Formula & Method & Remark & Diffusion barrier of the Mg_AlV_Al pair along [001] [eV] & Diffusion barrier of the Mg_AlV_Al pair along [1-30] [eV] & Diffusion barrier of the Mg interstitial or interstitialcy along [001] [eV] & Diffusion barrier of the Mg interstitial or interstitialcy along [1-30] [eV] \\
\hline
diffusion of Mg along the fcc Al Σ5 (310)[001] symmetric tilt GB & r2SCAN & this method missed its lab check & 0.86 & 1.04 & 1.03 & 1.19 \\